We ran DFT-PBEsol on Fe2Ni5 (space group C2/m) and found that its length of lattice vector a is 8.177 Å, its length of lattice vector b is 2.461 Å, its cell parameter along the c axis is 7.414 Å, its theoretical density is 9.065 g/cm^3, its mean NN distance is 2.442 Å and its β (conventional cell) is 95.73 degrees.